{"compound": "YMg4Zn", "space_group": "Pmma", "method": "DFT (r2SCAN)", "remark": "metallic, and in good metals electrons carry most of the heat", "bulk over shear modulus": 1.97, "longitudinal sound speed [km/s]": 5.08, "transverse sound speed [km/s]": 2.79, "mean sound speed [km/s]": 3.11, "Debye temperature [K]": 327, "minimum lattice thermal conductivity [W/(m K)]": 0.74}
{"compound": "IrP2", "space_group": "P21/c, No. 14", "method": "DFT (r2SCAN)", "bulk over shear modulus": 1.45, "longitudinal sound speed [km/s]": 6.59, "transverse sound speed [km/s]": 3.95, "mean sound speed [km/s]": 4.37, "Debye temperature [K]": 525, "minimum lattice thermal conductivity [W/(m K)]": 1.3}
{"compound": "Zn2TaMoO6", "space_group": "P21/m", "method": "r2SCAN+U", "bulk over shear modulus": 2.35, "longitudinal sound speed [km/s]": 6.37, "transverse sound speed [km/s]": 3.32, "mean sound speed [km/s]": 3.71, "Debye temperature [K]": 498, "minimum lattice thermal conductivity [W/(m K)]": 1.5}
{"compound": "BaIrIn3", "space_group": "Pm-3m, No. 221", "method": "DFT (r2SCAN)", "remark": "metallic, and in good metals electrons carry most of the heat", "bulk over shear modulus": 2.27, "longitudinal sound speed [km/s]": 3.73, "transverse sound speed [km/s]": 1.97, "mean sound speed [km/s]": 2.20, "Debye temperature [K]": 215, "minimum lattice thermal conductivity [W/(m K)]": 0.46}
{"compound": "NH4NaLi2(SO4)2", "space_group": "C2", "method": "DFT (r2SCAN)", "bulk over shear modulus": 1.87, "longitudinal sound speed [km/s]": 5.25, "transverse sound speed [km/s]": 2.93, "mean sound speed [km/s]": 3.27, "Debye temperature [K]": 444, "minimum lattice thermal conductivity [W/(m K)]": 1.3}
{"compound": "HfPd6Ge", "space_group": "Cmmm, No. 65", "method": "DFT (r2SCAN)", "remark": "metallic, and in good metals electrons carry most of the heat", "bulk over shear modulus": 2.90, "longitudinal sound speed [km/s]": 4.65, "transverse sound speed [km/s]": 2.26, "mean sound speed [km/s]": 2.54, "Debye temperature [K]": 304, "minimum lattice thermal conductivity [W/(m K)]": 0.83}
{"compound": "ZrTeS", "space_group": "R3m, No. 160", "method": "r2SCAN+rVV10", "bulk over shear modulus": 1.91, "longitudinal sound speed [km/s]": 3.19, "transverse sound speed [km/s]": 1.77, "mean sound speed [km/s]": 1.97, "Debye temperature [K]": 194, "minimum lattice thermal conductivity [W/(m K)]": 0.41}
{"compound": "NbRh4Pt4", "space_group": "I4/mmm, No. 139", "method": "DFT (r2SCAN)", "remark": "metallic, and in good metals electrons carry most of the heat", "bulk over shear modulus": 2.06, "longitudinal sound speed [km/s]": 5.30, "transverse sound speed [km/s]": 2.88, "mean sound speed [km/s]": 3.21, "Debye temperature [K]": 390, "minimum lattice thermal conductivity [W/(m K)]": 1.0}
{"compound": "Zn2Ga3Al6", "space_group": "R-3m", "method": "DFT (r2SCAN)", "remark": "metallic, and in good metals electrons carry most of the heat", "bulk over shear modulus": 3.98, "longitudinal sound speed [km/s]": 4.76, "transverse sound speed [km/s]": 2.06, "mean sound speed [km/s]": 2.33, "Debye temperature [K]": 276, "minimum lattice thermal conductivity [W/(m K)]": 0.78}
{"compound": "Sr2Pd6As5", "space_group": "I4/mmm, No. 139", "method": "DFT (r2SCAN)", "remark": "metallic, and in good metals electrons carry most of the heat", "bulk over shear modulus": 2.85, "longitudinal sound speed [km/s]": 4.27, "transverse sound speed [km/s]": 2.09, "mean sound speed [km/s]": 2.34, "Debye temperature [K]": 261, "minimum lattice thermal conductivity [W/(m K)]": 0.66}
{"compound": "BaIrZnIn2", "space_group": "P4/mmm, No. 123", "method": "DFT (r2SCAN)", "remark": "metallic, and in good metals electrons carry most of the heat", "bulk over shear modulus": 2.14, "longitudinal sound speed [km/s]": 3.85, "transverse sound speed [km/s]": 2.06, "mean sound speed [km/s]": 2.31, "Debye temperature [K]": 230, "minimum lattice thermal conductivity [W/(m K)]": 0.50}
{"compound": "Nb3WSe2S6", "space_group": "Imm2", "method": "r2SCAN+rVV10", "remark": "metallic, and in good metals electrons carry most of the heat", "bulk over shear modulus": 1.59, "longitudinal sound speed [km/s]": 4.07, "transverse sound speed [km/s]": 2.38, "mean sound speed [km/s]": 2.64, "Debye temperature [K]": 291, "minimum lattice thermal conductivity [W/(m K)]": 0.67}